Computed values

| Formula | Space group | System | Method | Result |
|---|---|---|---|---|
| Li4O16Ti7 | No. 58 | - | r2SCAN+U | net magnetic moment μ 0.0 Bohr magnetons per atom |
| Bi5KNb4O18 | No. 8 | (1 3 0) slab | r2SCAN | γ_surf 0.8 J/m² |